Simulation summary

With DFT-PBE, we obtain for a tin substitutional on hafnium in Hf2GeSiTe2 in P-4m2 (1 in every 8 substituted) a density of states within about 0.4 eV of the Fermi level of 0.270 states/eV per atom.
Calculations on Pt2NiCuAl4 in Amm2 with DFT-PBE yield a density of states within about 0.4 eV of the Fermi level of 0.298 states/eV per atom.